Computed values

1. Ni3PtPd3Al (C2/c): HSE06 (remark: doubtful) density of states within about 0.4 eV of the Fermi level 0.301 states/eV per atom
2. Cu₄Si (I4/m, No. 87): HSEsol volume 11.5 Å³/atom
3. AuTa₄C₂As (P6̄m2, No. 187): r2SCAN lattice constant a 3.257 Å, lattice constant c 12.62 Å
4. NaMg7C12 (C2/m), close pair: optB86b-vdW (remark: doubtful) net spin moment of the cell 0.365 μB, largest spin moment on one atom 0.028 μB
5. Al₅ScN₆ (P31m, No. 157): HISS computed smallest direct gap 5.949 eV
6. Zr₂S₃ (P3̄1c, No. 163), neutral vacant Zr site (site 1 of 3), supercell of 40 atoms: PBEsol density of states within about 0.4 eV of the Fermi level 0.368 states/eV per atom
7. rock-salt PbSe (Fm-3m), Li substituting for Pb, 1 in 16: WC computed gap between filled and empty levels 0.000 eV
8. (100) Zn₂BaSi₂ surface (I4/mmm, No. 139), 4.4 Å thick film: r2SCAN work function 2.92 eV
9. C40 chromium disilicide (P6₂22, No. 180), substitutional Te impurity at the Cr site, with 16.7% tellurium: WC computed gap between filled and empty levels 0.000 eV
10. BaCaPb (P4/nmm), (101) surface, 17.8 Å film: HSE06 (remark: doubtful: the gap is so narrow that the bands may be crossed or inverted) computed band gap 0.06 eV
11. CdBr2 (R-3m), sheet, 3 layers: r²SCAN+rVV10 ionization energy 7.56 eV
12. (0001) Ni₃Co₃V surface (P6₃/m, No. 176), 10.0 Å thick film: PBEsol (remark: doubtful) work function 5.08 eV
13. SnMgYb (P31m, No. 157), substitutional Ga impurity at the Sn site (next to 3 Mg and 6 Yb), 1 of 9 replaced: SevenNet-0 (machine-learned potential) substitution energy 0.60 eV
14. PtAl3 (Pnma), (100) surface, 3.4 Å film: AM05 density of states within about 0.2 eV of the Fermi level 0.446 states/eV per atom
15. AlInBSb₃ (Imm2, No. 44), neutral vacant Al site, supercell of 30 atoms: r2SCAN mean outward shift of the defect site's first shell of neighbours -0.341 Å, largest shift of a host atom 0.443 Å
16. Sr2TiRuO6 (Fm-3m): AM05 volume 11.9 Å³/atom
17. Cs2KCrBr6 (Fm-3m), neutral F interstitial, 30-atom cell, from the pure elements: PBEsol defect formation energy -1.63 eV
18. (110) Zr₂HfCN₂ surface (I4/mmm, No. 139), 9.1 Å thick film: PBEsol density of states within about 0.2 eV of the Fermi level 0.219 states/eV per atom
19. GaAuGeSe₄ (C2, No. 5): PET-MAD-S 1.6 (machine-learned potential) volume 24.9 Å³/atom
20. SiN₂ (Pa3̄, No. 205), substitutional Pt impurity at the Si site, 1 of 8 replaced: GW (G₀W₀@r²SCAN) computed widest gap near the Fermi level 5.119 eV, computed gap between filled and empty levels 5.119 eV
21. Ag₃Ca₄Ge (R3̄m, No. 166), neutral vacant Ca site (8-fold site), 32-atom cell, μ_i = μ_i(pure element): PBEsol defect formation energy 1.62 eV
22. YbNbO4 (I41/amd): r2SCAN bulk modulus 150 GPa
23. Pb2Sn2MgCdSe6 (C2): HSE06 density 6.643 g/cm³, mean distance to the nearest neighbour 2.851 Å, lattice constant a 7.315 Å, lattice constant b 12.61 Å, lattice constant c 7.317 Å, β of the conventional cell 110.8 °
24. Au₂K₃CsSb₂ (Pm, No. 6), neutral vacant K site (site 2 of 3), supercell of 32 atoms: r2SCAN mean outward shift of the defect site's first shell of neighbours -0.033 Å, largest shift of a host atom 0.629 Å